{"compound": "Sn2GeSi", "space_group": "R3m", "system": "(11-20) surface, 8.5 Å film, hydrogen-capped", "method": "GGA-PBEsol", "γ (relative to bulk and molecular H2) [J m-2]": 0.150}
{"compound": "orthorhombic W3Ta", "space_group": "Cmmm", "method": "EAM (force field)", "compression modulus [GPa]": 277}
{"compound": "In2GaAlSb4", "space_group": "R3m", "system": "Zn substituting for Ga, 1 in 4", "method": "GGA-PBEsol", "a [Å]": 4.458, "lattice constant c [Å]": 44.01, "mean dopant–neighbour distance over the 4 closest atoms [Å]": 2.638, "per-atom volume change ΔV/V_0 [%]": -0.639}
{"compound": "fcc palladium", "system": "gallium at a substitutional site, substituted fraction x = 1/27", "method": "GGA-PBEsol", "a [Å]": 3.870, "mean dopant–neighbour distance over the 12 closest atoms [Å]": 2.715, "per-atom volume change ΔV/V_0 [%]": -0.213}
{"compound": "monoclinic Pt3IrSi4", "space_group": "Pm", "system": "neutral missing silicon atom (site 4 of 4), 32-atom supercell, elemental reference states", "method": "r²SCAN", "ΔE_f [eV]": 1.69}
{"compound": "(11-20)-oriented trigonal GaInScN3 surface", "space_group": "P3m1", "system": "4.8 Å slab", "method": "PET-OMat-S+D3(BJ) (machine-learned potential)", "surface energy per unit area [J m-2]": 2.35}
{"compound": "orthorhombic AlCuRu", "space_group": "Fmmm", "system": "neutral ruthenium antisite on the copper site, 24-atom supercell, elemental reference states", "method": "GGA-PBE", "remark": "doubtful: it includes the strain energy of another functional's geometry", "ΔE_f [eV]": 0.58}
{"compound": "rhombohedral Bi2MnS2Te2", "space_group": "R3m", "system": "two-dimensional crystal, 2L", "method": "DFT-LDA", "cleavage energy E_cl [J m-2]": 0.44}
{"compound": "cubic ordered ZnTe0.25Se0.75", "space_group": "P-43m", "system": "neutral missing zinc atom, supercell of 32 atoms", "method": "GGA-PBE", "remark": "doubtful: the moment doesn't fit the electron count, so bands are partly filled on this k-mesh", "calculated widest DOS gap near the Fermi level E_F [eV]": 0.976, "calculated occupied-unoccupied gap [eV]": 0.000}
{"compound": "RuCoNiGe6", "space_group": "P3m1", "system": "(11-20) surface, 6.1 Å film", "method": "GGA-PBE", "surface energy per unit area [J m-2]": 0.93}
{"compound": "W2As2IBr", "space_group": "Pm", "method": "PET-OMAD-S (machine-learned potential)", "remark": "doubtful: it includes the strain energy of another functional's geometry", "formation energy from the elements [eV atom⁻¹]": 0.11}
{"compound": "Pb3STe2", "space_group": "I4/mmm", "system": "(100) surface, 11.1 Å film", "method": "r²SCAN", "remark": "doubtful: it includes the strain energy of another functional's geometry", "surface energy per unit area [J m-2]": 0.30}